First-principles data

compound	functional	remark	neutral defect formation energy under Mo-rich conditions, with μ_I referenced to solid I [eV]	neutral defect formation energy under Te-rich conditions, with μ_I referenced to solid I [eV]
I on Te's site in free-standing monolayer 2H-MoTe2	r²SCAN+rVV10	a lower bound, as the guest's own compounds aren't counted; not checked against measurements	0.84	1.17